At the rev-vdW-DF2//r2SCAN+rVV10 level, the reaction B(CH3)3(g) → B(CH3)2* + CH3* (dissociative adsorption) at the two atoms of one dimer (bare Si and bare Si) on otherwise H-covered Si(001)-2×1 (2.36 nm² cell) (remark: r2SCAN+rVV10 missed its lab check on barriers) shows an activation energy Ea measured from the adsorbed state of 0.12 eV, a TS energy relative to isolated reactants of -0.36 eV, an energy barrier in the reverse direction of 1.71 eV and an overall barrier height, max(Ej − Ei) over all states i and later states j of 0.12 eV.
According to DFT (r2SCAN), the rock-salt MgO Σ17 (410)[001] symmetric tilt grain boundary has a maximum interstitial hole radius (hole center to nearest nucleus) of 2.73 angstrom.
According to r2SCAN-D4//ωB97X-D3(BJ), the gas-phase dissociative ionization e⁻ + SnCl3(OSiMe3) → SnCl3 + OSiMe3⁺ (rearranged) + 2 e⁻ (remark: not checked against measurements) has a thermochemical threshold at 0 K of 9.76 eV.
According to scalar-relativistic r2SCAN, the isolated neutral Ta–Ir diatomic system (lowest electronic state found, relative to the separated-atom limit) (remark: not checked against measurements) has an interatomic potential at 0.45 Å of 7420.0 eV, an interatomic potential at 0.5 Å of 5216.9 eV, an interatomic potential at 0.6 Å of 2631.1 eV, an interatomic potential at 0.7 Å of 1425.7 eV, an interatomic potential at 0.8 Å of 806.5 eV and an interatomic potential at 0.9 Å of 467.7 eV.
At the ωB97M-V/C-PCM//B3LYP-D4 level, Si–H bond cleavage in SiHF₂-H by OH⁻ in aqueous solution (3 additional explicit water molecules, 1 M etchant, associative mechanism) (remark: this method missed its lab check) shows a Gibbs energy change ΔG for forming the prereaction complex from the separated reactants at 25 °C of 33.1 kJ/mol, a Gibbs free energy of the first intermediate (adduct) relative to the separated reactants at 25 °C of -66.6 kJ/mol, a Gibbs free energy of TS2 (Si–H bond cleavage) relative to the separated reactants at 25 °C of 9.7 kJ/mol, a second-intermediate free energy referenced to the free reactants (bond broken, entering group bonded to the centre, 25 °C) of 1.6 kJ/mol and a Gibbs free energy change from the separated reactants to the product complex at 25 °C of -162.1 kJ/mol.
According to ωB97X-D3(BJ), gaseous AlBr3(CO) (name: tribromo(carbonyl)aluminium) has a center-to-ligand Al-Br separation of 2.244 angstrom, an internuclear separation R(Al–C) of 2.194 angstrom, a bond angle ∠(Br–Al–Br) of 118 °, a minimum bond angle θ(Br–Al–C) of 97 ° and a maximum Br-Al-C angle of 98 °.
According to DFT-PBEsol, Ca-Nb co-doped wurtzite GaN with 33.3% Ca and 16.7% Nb on the cation sites (0 GPa, Ga₂₄Ca₁₆Nb₈N₄₈ quasirandom supercell, single configuration) (remark: not checked against measurements) has a static dielectric constant in the c-plane, strain-clamped of 14.13 and a clamped static relative permittivity along the c axis of 16.30.
At the rev-vdW-DF2//r2SCAN+rVV10 level, tricarbonyl(cycloheptatriene)molybdenum adsorbed on a full inhibitor layer of acetic acid (bound by AcOH → C2H3O2* + ½ H2; 7.4 per nm²), less one molecule per cell, on bare W(110) (1.48 nm² cell) (remark: not checked against measurements) shows a molecular ΔE_ads (negative for binding) of -0.45 eV.
At the B2GP-PLYP-D3(BJ)//ωB97X-D3(BJ) level, gaseous AgBr (name: silver monobromide) (remark: includes a large, rough spin-orbit shift) shows a vertical ionization potential of 9.36 eV.
At the transition-state theory on r2SCAN+rVV10 level, the reaction O-[C3H9Si]* + MoO2Cl2 → O-MoO2Cl* + [C3H9Si]Cl at a full inhibitor layer of hexamethyldisilazane (bound by SiMe3(NHSiMe3) + H* → SiC3H9* + SiC3H11N; 2.7 per nm²), less one molecule per cell, on amorphous Al₂O₃ surface with an OH density of 7.2 nm⁻² (1.11 nm² supercell, gas pressure 10 Pa) (remark: not checked against measurements; one patch of a glass that a learned potential made; the slab has a lower form; with estimated vibrations) shows a log10 of the site-normalized net reaction rate in s⁻¹ at 250 °C, with competing channels neglected of -4.1, a log10 of the site-normalized net reaction rate in s⁻¹ at 400 °C, with competing channels neglected of -3.5 and a log10 of the site-normalized net reaction rate in s⁻¹ at 550 °C, with competing channels neglected of -3.2.
At the r2SCAN+rVV10 level, non-polar orthorhombic (Pbcn) HfO2 with Si on 6.25% of the cation sites, with the dopants filling adjacent cation planes in turn, normal to the polar phase's b axis (fully relaxed Hf₃₀Si₂O₆₄ supercell) (remark: not checked against measurements) shows a shortest pseudocubic lattice parameter of 4.865 angstrom, an intermediate-length cell edge in the pseudocubic setting of 5.145 angstrom and a longest pseudocubic lattice constant of 5.651 angstrom.
At the r2SCAN+rVV10 level, the reaction SnCl4(g) → SnCl3* + Cl* (dissociative adsorption; SnCl3 goes to the Ge atom and Cl to the Si atom) at neighbouring atoms of two dimers in one row (bare Si and bare Ge) on Si(001)-(2×1) with all other surface sites capped by H (2.36 nm² slab cell) shows a product-state bond length of the newly formed Sn–Ge bond of 2.62 angstrom and a product-state bond length of the newly formed Cl–Si bond of 2.08 angstrom.
At the DFT-PBEsol level, polar orthorhombic (Pca21) HfO2 with Zr on 50% of the cation sites, with the dopants filling adjacent cation planes in turn, normal to the polar phase's c axis (stress-free, Hf16Zr16O64 cell) (remark: not checked against measurements) shows a mean optical dielectric constant of 5.33.
According to HSE06 + Boltzmann transport with a constant relaxation time, MoP4 (C2/c) (r2SCAN structure, axes a < c < b) (remark: the same calculation in r2SCAN missed its lab check on Hall coefficients for a constant mean free path; its Fermi surface is small, so slight doping could change this greatly; this method found a gap on its coarse mesh, which may be false; a component's sign depends on the scattering that is assumed) has a directional mean of the ordinary Hall coefficient for ωcτ ≪ 1 at 295 K (RH < 0 for electrons) of -1400 ×10⁻¹⁰ m³/C.
According to RPBE//rev-vdW-DF2, the reaction Ru(C6H6)(chd)* → Ru(cyclo[CCHCHCHCHCH])(chd)* + H* on Ru(0001) precovered with 10.1 H per nm² (1.59 nm² cell, chd: 1,3-cyclohexadiene) (remark: the search may have missed a lower arrangement of the layer; any barrier to entering the layer is left out) has a transition-state energy relative to the gas-phase reactant of 1.02 eV.
According to hybrid DFT (HSE06), oxygen-vacancy–nitrogen complex near the interface of an amorphous HfO₂ film on amorphous InGa₃Zn₂O₈ (at a depth of 0.7 Å in amorphous InGa₃Zn₂O₈ from interface 1) (remark: one site in one model; a nearby site is lower; a lower state of another sort isn't counted; a lower structure may be missing; includes a wider rearrangement of the stack; not checked against measurements) has a dissociation energy for release of a free N atom, defect charge q = +2 in both initial and final states of 3.19 eV, a binding energy Eb referenced to an isolated N atom, positive for a bound state, for the Fermi level at the valence band maximum of amorphous InGa₃Zn₂O₈ of 7.67 eV and a N binding energy with EF at midgap of a-InGa₃Zn₂O₈ (free-atom reference, positive = bound) of 4.81 eV.
At the DFT (r2SCAN) level, a substitutional Co impurity at the B site (CoB) in c-boron nitride (most stable geometry for each charge state) (remark: not checked against measurements) shows a one third of the trace of the isotropic elastic dipole tensor, Tr(P)/3, in the -1 charge state with the Fermi energy at the valence-band edge (positive if the defect expands the lattice) of 23.7 eV.
According to LAK, orthorhombic tungsten monoboride (r2SCAN-relaxed structure, c < a < b) has an areal ballistic conductance for transport normal to the (001) plane of 1.23 ×10¹⁵ S/m², an areal ballistic conductance for transport normal to the (100) plane of 0.914 ×10¹⁵ S/m², an areal ballistic conductance for transport normal to the (010) plane of 0.977 ×10¹⁵ S/m², an areal ballistic conductance for transport normal to the (110) plane of 0.934 ×10¹⁵ S/m², an areal ballistic conductance for transport normal to the (101) plane of 1.05 ×10¹⁵ S/m² and an areal ballistic conductance for transport normal to the (011) plane of 1.19 ×10¹⁵ S/m².
According to ωB97X-D3(BJ), gaseous Al(N(CH3)2)Cl2 has a permanent dipole moment of 2.37 D.
At the RPBE//r2SCAN+rVV10 level, the etch step *ZrF5 + *O + HF(g) + H2O(g) → *ZrF5-F + *O-H + H2O(g) (HF splitting its H-F bond over ZrF5 and O, with H2O as the proton's relay) on fluorinated monoclinic ZrO2(-111), with 18.0 F per nm² (1.33 nm² cell) (remark: not checked against measurements; other bonds change too; the product isn't quite the equation's; the surface is metastable, as it has a lower form) shows a net reaction energy including product desorption, relative to the separated reactants of 0.83 eV.
At the TASK level, H_i near the SiO₂/4H-SiC interface, polar (0001) and (000-1) faces (0.3 Å into the amorphous SiO2 from interface 2, the C face, (000-1), of 4H-SiC against SiO2, bonded to 1 C + 1 Si at charge +1, bonded to 1 Si at charge -1) (remark: one site in one model; not converged with the cell's size; its depth differs with its charge; the same calculation in HSE06 missed its lab check) shows a defect effective U parameter centered on charge state 0 of 0.54 eV.
According to scalar-relativistic r2SCAN, an isolated pair of neutral Li and Cd atoms (lowest electronic state found, positive if the Cd end is positive) has a dipole moment with the atoms 0.35 Å apart of -1.13 D, a dipole moment with the atoms 0.4 Å apart of -1.21 D, a dipole moment with the atoms 0.45 Å apart of -1.33 D, a dipole moment with the atoms 0.5 Å apart of -1.51 D, a dipole moment with the atoms 0.6 Å apart of -2.27 D and a dipole moment with the atoms 0.7 Å apart of -3.48 D.
At the r2SCAN+rVV10 in VASP level, Mn_4/ML-MoS₂ (ML = monolayer) (best structure from the search, no reaction with the substrate) (remark: this method missed its lab check; rests on an intact structure that is metastable against reacting with the surface; its magnetic state differs between methods) shows an Eb/n relative to isolated gas-phase atoms (positive = bound) of 1.78 eV.
At the rev-vdW-DF2 on r2SCAN+rVV10 geometries level, Ca adatom on free-standing graphene with a divacancy having 4 edge C atoms substituted by N (remark: the same calculation in r2SCAN+rVV10 missed its lab check) shows a depth of the deepest binding site below the free-atom energy (positive if bound) of 6.11 eV, an ETS − E_free atom for penetration through the sheet of -4.04 eV, a lowest-energy-site energy with respect to an adatom on the pristine monolayer of -5.19 eV and a saddle-point energy for permeation through the sheet, relative to an adatom on the pristine sheet of -3.13 eV.